Simulation summary

Calculations on Co7Ni3 (Amm2) with DFT-r2SCAN yield a ΔEf of 0.00 eV atom⁻¹. Calculations on MnSc7In8Se16 (C2/m) with HSEsol yield a ΔEf of -1.25 eV atom⁻¹. With OFR2, we obtain for Ni3Pd4 (C2/m) a ΔEf of 0.04 eV atom⁻¹. Calculations on AgCO2N3 (Pbcm) with DFT-r2SCAN yield a ΔEf of 0.18 eV atom⁻¹. Calculations on CaGa2As2 (R-3m) with DFT-r2SCAN yield a ΔEf of -0.78 eV atom⁻¹. Calculations on Mn2Fe3Ga3 (Pmmm) with DFT-r2SCAN yield a ΔEf of -0.13 eV atom⁻¹. Calculations on MgSnF4 (C2) with rev-vdW-DF2 yield a ΔEf of -2.98 eV atom⁻¹. With r²SCAN+rVV10, we obtain for Na2AgIn3 (Fmm2) (no spin) a ΔEf of -0.15 eV atom⁻¹. With DFT-r2SCAN, we obtain for Nb2AlB6 (P6/mmm) a ΔEf of -0.51 eV atom⁻¹. With DFT-r2SCAN, we obtain for Cu6Si (R-3m) a ΔEf of -0.01 eV atom⁻¹. With DFT-r2SCAN, we obtain for LaSbO (C2/m) a ΔEf of -2.47 eV atom⁻¹. Calculations on Ca3CTe (Pm-3m) with DFT-r2SCAN yield a ΔEf of -0.70 eV atom⁻¹. Calculations on MgCd5 (P-62m) with DFT-r2SCAN yield a ΔEf of -0.03 eV atom⁻¹. Calculations on V4GaC3 (P63/mmc) with DFT-r2SCAN yield a ΔEf of -0.60 eV atom⁻¹. With DFT-r2SCAN, we obtain for Ti16ReC8As7 (P-6m2) a ΔEf of -0.89 eV atom⁻¹. Calculations on Hf2ZrN4 (C2/m) with r²SCANh yield a ΔEf of -1.87 eV atom⁻¹. With DFT-HSE06, we obtain for Sr5Ge2N6 (C2/c) a ΔEf of -0.64 eV atom⁻¹. Calculations on MgCdTeS (P3m1) with DFT-HSE06 yield a ΔEf of -0.96 eV atom⁻¹. Calculations on TaWB (Fmmm) with DFT-r2SCAN yield a ΔEf of -0.45 eV atom⁻¹. With r²SCAN+rVV10, we obtain for Y3GaTe2 (C2/m) a ΔEf of -1.34 eV atom⁻¹. With r²SCAN+rVV10, we obtain for CsHg4Ga5Se12 (P1) a ΔEf of -0.64 eV atom⁻¹. With DFT-r2SCAN, we obtain for Ba2NdNbO6 (C2/m) a ΔEf of -3.29 eV atom⁻¹. Calculations on La4NiO8 (Cmmm) with r²SCAN+U+rVV10 yield a ΔEf of -3.08 eV atom⁻¹. With r²SCAN+rVV10, we obtain for Nb2Te2Se (P21/m) a ΔEf of -0.71 eV atom⁻¹.